{"formula": "MgNiP", "sg": "P4/nmm", "case": "(100) surface plane, 5.6 Å film", "xc": "SCAN+rVV10", "density of states within about 0.2 eV of the Fermi level [states/eV per atom]": 0.583}
{"formula": "Mg6MnGa2", "sg": "P-62m", "xc": "PBEsol", "remark": "not the ground state", "formation energy [eV per atom]": 0.02}
{"formula": "Al8Ge", "sg": "I4/mmm", "case": "Zn_Al center (next to 11 Al and 1 Ge), 1 in 24", "xc": "PBEsol", "density of states within about 0.4 eV of the Fermi level [states/eV per atom]": 0.440}
{"formula": "Sr8Pd5Au", "sg": "I-4", "case": "K_Sr center (next to 1 Au and 2 Pd), 1 in 16", "xc": "r2SCAN", "density of states within about 0.4 eV of the Fermi level [states/eV per atom]": 0.435}
{"formula": "UReB4", "sg": "Cmmm", "case": "(010) surface plane, 9.3 Å film", "xc": "r²SCAN+SOC", "remark": "doubtful: it includes the strain energy of another functional's geometry", "surface energy [J/m²]": 2.80}
{"formula": "Ru6Cu2IrCo6", "sg": "Cm", "xc": "GAM", "remark": "not the ground state", "density of states within about 0.4 eV of the Fermi level [states/eV per atom]": 1.310, "spin polarisation near the Fermi level [%]": -18.31, "largest spin moment on one atom [μB]": 1.844}
{"formula": "Ti5Te4", "sg": "I4/m", "case": "(110) surface, 7.1 Å film", "xc": "HSE06", "remark": "doubtful: it includes the strain energy of another functional's geometry", "surface energy [J/m²]": 0.35}
{"formula": "RhCoZnAl", "sg": "F-43m", "case": "(110) surface plane, 10.3 Å film", "xc": "PBEsol", "density of states within about 0.2 eV of the Fermi level [states/eV per atom]": 0.788}